Calculated properties

Formula & Symmetry & System & experimental value & Theory & Remark & Result \\
\hline
H2MnO2 & - & sheet & - & PBEsol & - & lattice constant a 3.292 Å; height between the outermost atoms 4.042 Å; mean distance from Mn to its 6 nearest neighbours 2.172 Å \\
orthorhombic Hg$_2$ZnSeTe$_2$ & Imm2, no. 44 & - & - & PBEsol & - & lattice constant a 4.389 Å; lattice constant b 4.423 Å; lattice constant c 18.72 Å \\
orthorhombic WVO$_4$ (0 1 0) & Cmmm, no. 65 & 6.7 Å film & - & LDA & - & mean distance to the nearest neighbour 1.874 Å; distance between the film's outermost nuclei 6.625 Å; shortest distance between two atoms 1.766 Å \\
Pb3ZrTi2O9 & Cm & F substituting for O (site 3 of 6), 1 in 18 & - & SevenNet-l3i5 (machine-learned potential) & - & substitution energy -0.73 eV \\
Sb2Te3 & R-3m & sheet, 2 layers & - & HSE06 & - & ionization energy 4.83 eV \\
Ni2Cu3 & C2/m & - & - & EAM (force field) & - & lowest optical phonon at the zone centre (negative if imaginary) 157.7 cm⁻¹ \\
sinoite (Si$_2$N$_2$O) & - & Ge dopant on a Si site, 1 in 12 & - & r2SCAN & - & lattice constant a 8.927 Å; lattice constant b 5.523 Å; lattice constant c 4.878 Å; mean distance from the doped site to its 4 nearest neighbours 1.800 Å; change in volume per atom 1.274 % \\
beta-tin Si & I4$_1$/amd, no. 141 & substitutional In atom, 6.25% In & - & PBEsol & - & lattice constant a 4.828 Å; lattice constant c 2.710 Å; mean distance from the doped site to its 6 nearest neighbours 2.745 Å; change in volume per atom 5.063 % \\
TiZrNTe$_2$ & - & vanadium dopant on a Zr site in a sheet, 1 in 7 & - & r2SCAN+D3(BJ) & doubtful & work function 4.47 eV \\
vacancy-ordered double perovskite Cs$_2$TeCl$_6$ (1 1 1) & - & 18.1 Å film & - & revTPSS & - & ionization energy 6.02 eV \\
AlGa3N4 & P-43m & - & - & PET-OMat-S (machine-learned potential) & - & shear modulus (Hill average) 110.4 GPa; Young's modulus (Hill average) 273.1 GPa; elastic constant C11 263.3 GPa; elastic constant C12 127.8 GPa; elastic constant C44 153.1 GPa; Poisson's ratio (Hill average) 0.237 \\
beta-Si$_3$N$_4$ (0001) & - & 4.4 Å film & bulk Si3N4 (amorphous): band gap 5.0 eV (stoichiometric) & PBE+D3(BJ) & - & calculated band gap 1.12 eV \\
Sb2SeTe2 & - & sheet & - & MS2 & doubtful & ionization energy 5.13 eV \\
α-SnO & - & sheet, 1 layer & SnO (P4/nmm): ionisation energy 4.65 eV (film, p-type, measured in air, photoelectron spectroscopy in air) & rev-vdW-DF2 & - & ionization energy 5.60 eV \\
monoclinic La$_3$Al$_{11}$ & C2/m, no. 12 & Sn dopant on an Al site (12-fold site), 1 in 22 & - & LDA & doubtful: it includes the strain energy of another functional's geometry & substitution energy 0.13 eV \\
monoclinic KSbSe$_2$ & P2/c, no. 13 & - & - & B3LYP & - & calculated widest gap near the Fermi level 2.303 eV; calculated gap between filled and empty levels 2.303 eV \\
PdNi & R-3m & (11-20) surface, 6.7 Å film & - & PBEsol & doubtful: it includes the strain energy of another functional's geometry & surface energy 2.02 J/m2 \\
trigonal VBGe$_2$ (11$\bar{2}$0) & P3m1, no. 156 & 3.6 Å film & - & PBEsol & - & work function 4.97 eV \\
orthorhombic PbI$_2$ & Cmce, no. 64 & sheet, 2 layers & - & rSCAN & - & electron affinity 3.75 eV \\
triclinic P$_2$S$_3$ & P$\bar{1}$, no. 2 & - & - & PET-MAD-S 1.6+D3(BJ) (machine-learned potential) & - & volume 22.8 Å³/atom \\
orthorhombic Ta$_3$CN$_2$ (0 1 0) & Amm2, no. 38 & 18.5 Å film & - & PBE & - & mean distance to the nearest neighbour 2.078 Å; distance between the film's outermost nuclei 17.51 Å; shortest distance between two atoms 1.982 Å \\
rhombohedral CrBr$_3$ & - & sheet, 1 layer & - & LAK & - & net moment 0.75 μB/atom \\
tetragonal NiCu$_2$Li & P4/mmm, no. 123 & Mg dopant on a Li site, 1 in 8 & - & r2SCAN+rVV10 & - & substitution energy -0.28 eV \\
rhombohedral CsBe$_2$BO$_3$F$_2$ & R32, no. 155 & neutral vacancy on the Be sublattice, 36-atom cell & - & PBE & - & mean outward shift of the defect site's first shell of neighbours 0.197 Å; largest shift of a host atom 0.376 Å \\